Simulation summary

According to r2SCAN+rVV10, tetragonal Li₃VO₄ in I4̄2m, No. 121 has a net magnetic moment μ of 0.00 μ_B/atom.

At the r2SCAN+rVV10 level, Ga3Cl7 in Pna21 shows a net magnetic moment μ of 0.00 μ_B/atom.

At the r2SCAN level, hexagonal MoRu₂ in P6₃/mmc, No. 194 shows a net magnetic moment μ of 0.00 μ_B/atom.

According to r2SCAN+rVV10, tetragonal Co₂InSe₂ in I4/mmm, No. 139 has a net magnetic moment μ of 0.00 μ_B/atom.

At the r2SCAN+U level, MnO2 in Pnnm shows a net magnetic moment μ of 0.00 μ_B/atom.

At the r2SCAN level, monoclinic LiAl₃SiB₂O₁₀ in P2₁, No. 4 shows a net magnetic moment μ of 0.00 μ_B/atom.

According to PBEsol, orthorhombic BaAc₄NiS₄ in Cmcm, No. 63 has a net magnetic moment μ of 0.00 μ_B/atom.

According to r2SCAN, orthorhombic Au₃Al₈ in Cmmm, No. 65 has a net magnetic moment μ of 0.00 μ_B/atom.

At the r2SCAN+rVV10 level, hexagonal Sr₂N in P6₃mc, No. 186 shows a net magnetic moment μ of 0.00 μ_B/atom.

According to r2SCAN, monoclinic Al₅P₃Te₃ in Cc, No. 9 has a net magnetic moment μ of 0.00 μ_B/atom.

At the r2SCAN level, Nb20Co3Pt6Al in Pm (remark: the magnetic order is undecided) shows a net magnetic moment μ of 0.12 μ_B/atom.

At the r2SCAN level, tetragonal ordered ScAs₀.₅P₀.₅ in P4/nmm, No. 129 shows a net magnetic moment μ of 0.00 μ_B/atom.

According to r2SCAN, Ta6B4C5 in P-3m1 has a net magnetic moment μ of 0.00 μ_B/atom.

At the r2SCAN level, tetragonal Cu₁₁Hg₄Si₅Te₂₀ in I4̄2m, No. 121 shows a net magnetic moment μ of 0.00 μ_B/atom.

At the r2SCAN level, Ni3InN in Pm-3m shows a net magnetic moment μ of 0.00 μ_B/atom.

According to r2SCAN, Ta3Be2Si in Pnma has a net magnetic moment μ of 0.00 μ_B/atom.